DFT results

[harmonic transition-state theory on RPBE//rev-vdW-DF2] surface reaction Ta(CH3)3(NH3)Cl2* → Ta(CH3)3Cl2* + NH3* on the N termination of ε-phase TaN(10-11): base-10 logarithm of the forward reaction rate constant in s⁻¹ at 200 °C = 12.1, base-10 logarithm of the forward reaction rate constant in s⁻¹ at 300 °C = 12.6, base-10 logarithm of the forward reaction rate constant in s⁻¹ at 400 °C = 13.0, log10 of the reverse rate constant in s⁻¹ at 300 °C, per site at unit coverages = 0.2
[harmonic transition-state theory on optB88-vdW//rev-vdW-DF2] the reaction SiH4* + F* → SiH3* + HF* on Ru(0001) precovered with 11.8 F per nm², 1.02 nm² cell (remark: the same calculation in rev-vdW-DF2 missed its lab check on clean surfaces' barriers; the barrier may be too high, as the path starts above the reactants' lowest state; only an estimate, as no saddle converged): log10 of the forward rate constant in site⁻¹ s⁻¹ at 200 °C and unit coverages = -2.2, log10 of the forward rate constant in site⁻¹ s⁻¹ at 300 °C and unit coverages = 0.5, log10 of the forward rate constant in site⁻¹ s⁻¹ at 400 °C and unit coverages = 2.4
[harmonic transition-state theory on RPBE//rev-vdW-DF2] the reaction Ru(Me-amd)2(CO)2* → Ru(Me-amd)(CO)2* + Me-amd* on Al/Ru-terminated RuAl(110), Me-amd: N,N'-dimethylacetamidinate: base-10 logarithm of the forward reaction rate constant in s⁻¹ at 200 °C = 11.4, base-10 logarithm of the forward reaction rate constant in s⁻¹ at 300 °C = 11.8, base-10 logarithm of the forward reaction rate constant in s⁻¹ at 400 °C = 12.1, log10 of the reverse rate constant in s⁻¹ at 300 °C, per site at unit coverages = -2.9, log10 of the reaction probability per incident gas molecule at 300 °C = -8.3
[harmonic transition-state theory on rev-vdW-DF2] elementary step cyclo[C(O)CCHCHCHCH]* → cyclo[C(O)CCCHCHCH]* + H* on the Ir(100) surface (remark: this method missed its lab check on barriers): base-10 logarithm of the forward reaction rate constant in s⁻¹ at 200 °C = 8.8, base-10 logarithm of the forward reaction rate constant in s⁻¹ at 300 °C = 9.7, base-10 logarithm of the forward reaction rate constant in s⁻¹ at 400 °C = 10.3, log10 of the reverse rate constant in s⁻¹ at 300 °C, per site at unit coverages = 7.4